Formula	Space group	System	Method	Remark	Formation energy [eV per atom]	experiment
La2Ga2In2O	I4/mmm	-	DFT-r2SCAN	-	-0.94	-
Cd6 Hg1 Se5 Te2	R3m	-	TM	doubtful: it includes the strain energy of another functional's geometry	-0.41	-
In1 O3 Sc1	R3m	-	DFT (LDA)	doubtful: it includes the strain energy of another functional's geometry	-2.81	-
Au1 Ga1 Ni1 Pt1	P4/nmm	-	DFT-PBEsol	-	-0.28	-
C1 Hf1 Nb1 S1	P3̄m1	-	DFT-HSE06	doubtful: it includes the strain energy of another functional's geometry	-1.23	-
ordered Al₀.₅In₀.₂₅Ga₀.₂₅Se₀.₅S₀.₅	P1	-	r2SCAN+D3(BJ)	-	-0.79	-
ordered Zr₀.₅Ti₀.₅Ag₄	C2/m	-	MS-B86bl	-	-0.03	-
Mg3 S1 Se1 Te1	Imm2	-	BLYP+D3(BJ)	-	-1.35	-
ordered Sn₀.₃₇₅Ge₀.₃₇₅Si₀.₂₅	R3m	-	revTPSS	doubtful: it includes the strain energy of another functional's geometry	0.14	-
As1 Co4 P3 Se4	Cm	-	DFT-r2SCAN	-	-0.44	-
Fe6 Ga1 Ge1	P4/mmm	-	DFT-PBEsol	-	-0.15	-
ordered Hf₀.₅Ti₁.₅Si₀.₂₅Ge₀.₇₅	C2	-	PET-OMat-S (machine-learned potential)	-	-0.59	-
Ge2 Pd2 U1	I4/mmm	-	DFT-PBEsol	not the ground state	-0.43	-
Hf1 S2 Se4 Ta2	P3m1	-	RPA@r2SCAN	-	-1.12	-
Ag2 Cd1 Se3 Sn1 Te1	Ama2	-	PET-OMat-S (machine-learned potential)	-	-0.28	-
Ag3 Ti2	P4/nmm	-	revTPSS	doubtful: it includes the strain energy of another functional's geometry	0.00	-
Nd1 Ni4 Si1	Cmmm	-	MS-PBEl	doubtful: it includes the strain energy of another functional's geometry	-0.51	-
TiCr5Tl2	P-4m2	-	PET-OMat-S (machine-learned potential)	-	0.53	-
mercury telluride	P6₃/mmc	-	DFT-PBEsol	-	-0.02	HgTe (F-43m): formation enthalpy -33.9 kJ/mol (298 K)
beta-quartz silica	-	-	DFT-r2SCAN	-	-3.01	SiO2 (α-quartz, P3121): formation enthalpy -217.5 kcal/mol (rotating-bomb calorimetry)
Lu5 P1 Se4	I4/mmm	-	r2SCAN+D3(BJ)	-	-1.87	-
Ni1 Ta1 Ti2	P4/mmm	-	DFT-r2SCAN	-	-0.18	-
AgZnTaO4	I-4	-	MS-B86bl	-	-1.61	-
Cu5 Ta1	P6̄2m	-	SevenNet-l3i5 (machine-learned potential)	doubtful: it relaxed to a cell whose proportions differ from the given one's by over 8%	0.09	-
La1 Se1 Te1 Tl1	P6̄m2	-	DFT-HSE06	-	-1.47	-
Na3LaAs2	P-3m1	-	PET-MAD-S 1.6 (machine-learned potential)	-	-0.93	-
CdGePSb	Pc	P1 order with 50% unlike pairs	DFT-r2SCAN	-	-0.02	-
Co4ZnAl3	P4/mmm	-	BEEF-vdW	-	-0.46	-
Gd3 Pb7	Cmmm	-	MACE-MPA-0 (machine-learned potential)	-	-0.36	-
Au1 Si1	P6₃/mmc	-	DFT-PBEsol	-	0.08	-
dinickel boride	I4/mcm	-	DFT-PBEsol	-	-0.35	formation enthalpy -63.8 kJ/mol (tetragonal, 298 K)
Rh1 Sb1 Th1	F4̄3m	-	DFT-HSE06	-	-1.36	-